## CsCl-type AgGd (No. 221)
PET-OMat-S (machine-learned potential) results
remark: without LO-TO splitting
ω_max(Γ): 98 cm^-1

## GeSi7 (P-4m2), -1% biaxial strain in the (001) plane
PET-MAD-S 1.6 (machine-learned potential) results
remark: without LO-TO splitting
ω_max(Γ): 509 cm^-1

## γ-CuTi, at a pressure of 2 GPa
PET-OMAD-S (machine-learned potential) results
remark: without LO-TO splitting
ω_max(Γ): 310 cm^-1

## BaO6SnSrTi (No. 47), at a pressure of 5 GPa
PET-OMat-S+D3(BJ) (machine-learned potential) results
remark: without LO-TO splitting
ω_max(Γ): 787 cm^-1

## HfN2Zr (No. 123), +2% uniaxial deformation along [100]
SevenNet-0 (machine-learned potential) results
remark: without LO-TO splitting
ω_max(Γ): 378 cm^-1

## KBiSn2O6 (Amm2)
SevenNet-l3i5 (machine-learned potential) results
remark: without LO-TO splitting
ω_max(Γ): 709 cm^-1

## MoSeTe (No. 187), +1.2% (0001) biaxial strain
DFT (LDA) results
remark: without LO-TO splitting
ω_max(Γ): 331 cm^-1

## C, sheet, +1% uniaxial strain in its plane, at right angles to a shortest lattice vector
DFT (LDA) results
remark: doubtful: the k-mesh, or the interpolation on it, may be too coarse; without LO-TO splitting
ω_max(Γ): 1600 cm^-1

## InSe, sheet, +3% biaxial strain in its plane
PET-MAD-S 1.6 (machine-learned potential) results
remark: without LO-TO splitting
ω_max(Γ): 218 cm^-1

## O4RuTi (No. 31)
MACE-MPA-0 (machine-learned potential) results
remark: without LO-TO splitting
ω_max(Γ): 696 cm^-1

## Co2Fe3Ni (No. 123)
MACE-MPA-0 (machine-learned potential) results
remark: without LO-TO splitting
ω_max(Γ): 247 cm^-1

## B2 ruthenium monoaluminide (No. 221), +1.2% uniaxial deformation along [110]
PET-MAD-S 1.6 (machine-learned potential) results
remark: without LO-TO splitting
ω_max(Γ): 327 cm^-1